First-principles data

Crystal; Space group; Theory; Enthalpy of formation [eV/atom]
AlBi₃Se₆; R3m; r²SCAN+D3(BJ); -0.51